Simulation summary

r2SCAN predicts that trigonal Na2Be2Ni7ScAl12O36 (P3) has a bulk modulus K of 203 GPa.

r2SCAN predicts that the monoclinic La2Co3O7 (10-2) surface (P2_1) has an E_vac − E_VBM of 4.6 eV.

PBEsol predicts that the cubic Ca4MgCo (100) surface (F-43m) (nonmagnetic calculation) has an E_surf of 0.7 J/m^2.

r2SCAN gives the (001) surface of α-Na2PtO3 (C2/c) an E_surf of 1.1 J/m^2.

r2SCAN gives Rb2GeF6 (P4/mmm) a mass per unit volume of 3.97 g/cm3, a formation energy with respect to competing phases of 283 meV/atom and a cohesive energy E_c of 3.90 eV atom⁻¹.

r2SCAN gives monoclinic MnScO3 (Cc) (remark: not an altermagnet) a transport spin polarization for the optimal current direction of 0.00 %, a maximal altermagnetic spin-splitting energy of 0.00 eV and an average altermagnetic (AM) splitting of opposite-spin bands of 0.000 eV.

r2SCAN gives monoclinic Zr5GaBi (Pm) a formation energy from the elements of -0.4 eV atom⁻¹.

r2SCAN gives orthorhombic Li2AgO2 (Immm) a formation energy from the elements of -1.3 eV atom⁻¹.